First-principles data

formula	space group	theory	theoretical electronic band gap E_g with SOC included [eV]
SnIr₂Si₂	#139	r2SCAN meta-GGA	0.00
Pt₂BaSi	#62	r2SCAN meta-GGA	0.00
Hf2Al3	P4/m	r2SCAN meta-GGA	0.00
SnFe₂P	#59	r2SCAN meta-GGA	0.00